## BaAgSeF (space group P4/nmm)
r²SCAN results
ρ_calc: 6.34 g/cm^3
formation energy with respect to competing phases: -54 meV atom⁻¹
cohesive energy of the solid: 4.35 eV atom⁻¹

## HfTa5C6 (space group C2/m)
r²SCAN results
ρ_calc: 14.15 g/cm^3
formation energy with respect to competing phases: -2 meV atom⁻¹
cohesive energy of the solid: 8.42 eV atom⁻¹
electronic DOS g(E_F): 0.29 per eV per atom

## Bi4Sb3Te (space group P-3m1)
r2SCAN+rVV10 results
ρ_calc: 8.21 g/cm^3
formation energy with respect to competing phases: 7 meV atom⁻¹
cohesive energy of the solid: 2.70 eV atom⁻¹
electronic DOS g(E_F): 0.14 per eV per atom

## GeIrTe (space group Pbca)
r²SCAN results
ρ_calc: 10.89 g/cm^3
formation energy with respect to competing phases: 7 meV atom⁻¹
cohesive energy of the solid: 4.87 eV atom⁻¹